Computed values

With LAK on r2SCAN geometries, we obtain for an O atom (bonded to 1 Ga and 2 Zn; to 1 In, 1 Ga and 1 Zn without the defect; 1.55 Å from the defect) at interstitial H (charge -1; as a hydroxyl; nearest metals Ga at 2.5 Å, Zn at 2.6 Å, Zn at 2.7 Å, In at 2.7 Å and Zn at 2.8 Å) in a-InGaZnO4 model prepared by cooling at 270 K/ps (remark: such values missed their lab check; a learned potential made the glass; it may ionize in a larger cell; metals trap two of the electrons, and in HSE06 such forms are almost never as stable as charge +1; includes a lasting rearrangement of the glass) a ¹⁷O quadrupolar coupling constant C_Q of -4.11 MHz.